Calculated properties

We ran r2SCAN on La3Co7Pd2 intermetallic (R-3m) and found that its average volume per atom is 16.6 Å3/atom.